Computed values

crystal & symmetry & theory & result \\
\hline
K2Ho2PaS6 & C2/m & r²SCAN+rVV10 & hole effective mass at 4° from the a axis 28 m0; effective mass of holes in the b direction 50 m0 \\
Cs3Hf2P5S18 & Cc, monoclinic & r²SCAN+rVV10 & effective mass of holes in the b direction 5.9 m0; a-axis hole mass mh,a 6.7 m0 \\
CrO12P3Ti & P1, triclinic & r²SCAN+U & effective mass of holes at an angle of 7° to [110] 3.2 m0; effective mass of holes at an angle of 6° to [1−10] 3.6 m0; hole mass 4° off the ab-plane normal 10 m0 \\
CsGeKSSe2 & C2/m, monoclinic & r²SCAN+rVV10 & effective mass of holes in the b direction 1.0 m0; hole mass 4° off the ab-plane normal 3.1 m0; hole effective mass at 4° from the a axis 8.3 m0 \\
Na4SrSb2 & R-3m & r²SCAN+rVV10 & hole effective mass mh* in the (001) plane 1.8 m0; effective hole mass along the crystallographic c axis 0.25 m0 \\
BaCrCuTe3 & P2_1/m, monoclinic & r²SCAN+rVV10 & effective mass of holes in the b direction 0.21 m0; hole effective mass mh* at 10° from the (100) normal 1.4 m0; mh* (10° from c) 6.7 m0 \\
Cr2NiO24P6Ti3 & P1, triclinic & r²SCAN+U & effective mass of holes at an angle of 5° to [011] 5.0 m0; effective mass of holes at an angle of 4° to [01−1] 43 m0 \\
O12S3Y2 & C2/c, monoclinic & r2SCAN meta-GGA & effective hole mass along the crystallographic c axis 4.9 m0; effective mass of holes in the b direction 43 m0 \\
CsLiPbCl6 & P312 & r²SCAN+rVV10 & hole effective mass mh* in the (001) plane 6.0 m0 \\
Sr2CePuO6 & P21/c & r2SCAN meta-GGA & mh* (16° from c) 7.6 m0; effective mass of holes in the b direction 27 m0; hole effective mass mh* at 16° from the (100) normal 39 m0 \\
Ra3SrBi2O9 & P-3m1 & r2SCAN meta-GGA & hole effective mass mh* in the (001) plane 2.8 m0; effective hole mass along the crystallographic c axis 3.4 m0 \\
Ba2H5Ir & I4mm, tetragonal & r2SCAN meta-GGA & hole effective mass mh* in the (001) plane 1.3 m0; effective hole mass along the crystallographic c axis 38 m0 \\